Computed values

[r2SCAN+rVV10//rev-vdW-DF2] the reaction MoCl5(g) + 5/4 N2H4(g) → Mo(s) + 5/4 N2(g) + 5 HCl(g) (remark: this method missed its lab check, putting depositions too far uphill): electronic contribution to the reaction energy = 0.70 eV, Δ_rG at 200 °C, p_i = 1 bar for every gas = -2.39 eV, Δ_rG at 300 °C, p_i = 1 bar for every gas = -2.92 eV, Δ_rG at 400 °C, p_i = 1 bar for every gas = -3.44 eV
[r2SCAN+rVV10//rev-vdW-DF2] reaction Ir(cod)Cp(g) + 5/4 CH3CH2OH(g) → Ir(s) + 13/8 cod(g) + 5/4 CH3CHO(g), cod: 1,5-cyclooctadiene (remark: this method missed its lab check, putting depositions too far uphill): electronic contribution to the reaction energy = 0.20 eV, Δ_rG at 200 °C, p_i = 1 bar for every gas = -0.48 eV, Δ_rG at 300 °C, p_i = 1 bar for every gas = -0.61 eV, Δ_rG at 400 °C, p_i = 1 bar for every gas = -0.74 eV
[r2SCAN+rVV10//rev-vdW-DF2] reaction Rh(hfac)(CO)2(g) + 5/2 chd(g) → Rh(s) + 5/2 C6H6(g) + 2 CF3CHO(g) + 2 CO(g) + CH4(g), chd: 1,3-cyclohexadiene, hfac: hexafluoroacetylacetonate (remark: this method missed its lab check, putting depositions too far uphill): electronic contribution to the reaction energy = 0.75 eV, Δ_rG at 200 °C, p_i = 1 bar for every gas = -2.48 eV, Δ_rG at 300 °C, p_i = 1 bar for every gas = -3.08 eV, Δ_rG at 400 °C, p_i = 1 bar for every gas = -3.68 eV
[optB88-vdW//rev-vdW-DF2] reaction Ru(acac)2(CO)2(g) + 3 HCHO(g) → Ru(s) + 3 C2H2(g) + 9 CO(g) + 7 H2(g), acac: acetylacetonate (remark: this method missed its lab check, putting depositions too far uphill): electronic contribution to the reaction energy = 16.40 eV, Δ_rG at 200 °C, p_i = 1 bar for every gas = 4.09 eV, Δ_rG at 300 °C, p_i = 1 bar for every gas = 1.95 eV, Δ_rG at 400 °C, p_i = 1 bar for every gas = -0.20 eV
[optB88-vdW//rev-vdW-DF2] reaction Ni(PF3)4(g) + AlH3(N(CH3)3)(g) → NiAl(s) + N(CH3)3(g) + 4 PF3(g) + 3/2 H2(g) (remark: this method missed its lab check, putting depositions too far uphill): electronic contribution to the reaction energy = 0.81 eV, Δ_rG at 200 °C, p_i = 1 bar for every gas = -2.60 eV, Δ_rG at 300 °C, p_i = 1 bar for every gas = -3.24 eV, Δ_rG at 400 °C, p_i = 1 bar for every gas = -3.87 eV
[r2SCAN+rVV10//rev-vdW-DF2] the reaction Ta(CH3)3Cl2(g) + 5 SiH2I2(g) → TaSi2(s) + 5/2 SiI4(g) + 1/2 SiCl2(g) + 3 H2(g) + 3 CH4(g) + HCl(g) (remark: this method missed its lab check, putting depositions too far uphill): electronic contribution to the reaction energy = -2.41 eV, Δ_rG at 200 °C, p_i = 1 bar for every gas = -3.87 eV, Δ_rG at 300 °C, p_i = 1 bar for every gas = -4.19 eV, Δ_rG at 400 °C, p_i = 1 bar for every gas = -4.51 eV
[r2SCAN+rVV10//rev-vdW-DF2] reaction 2 NiCp2(g) + Si3H8(g) → Ni2Si(s) + 2 cyclo[CH(SiH3)CHCHCHCH](g) + 2 CpH(g) (remark: this method missed its lab check, putting depositions too far uphill): electronic contribution to the reaction energy = -3.05 eV, Δ_rG at 200 °C, p_i = 1 bar for every gas = -3.49 eV, Δ_rG at 300 °C, p_i = 1 bar for every gas = -3.60 eV, Δ_rG at 400 °C, p_i = 1 bar for every gas = -3.71 eV